formula; symmetry; system; method; electron affinity [eV]
YTaN2O; #62; (001) facet, 11.0 Å film; DFT-r2SCAN; 2.91
Mg2CdO3; #9; (010) facet, 5.0 Å film; DFT-PBEsol; 3.55
Rb2TiCl4Br2; #139; (100) facet, 10.7 Å film; HISS; 4.31
InAl4As4Sb; #160; (11-20) facet, 4.1 Å film; HISS; 3.48